Calculated properties

Compound, Case, Functional, Remark, Quadrupole coupling C_Q of ¹⁷O [MHz], Field-gradient asymmetry η
amorphous InGaZnO4 with a low mass density of 4.75 g cm⁻³, "O atom (bonded to 2 In and 2 Zn at 1.98 to 2.16 Å), quenched structure 6, no defects", r2SCAN, such values missed their lab check; a learned potential made the glass, 2.11, 0.70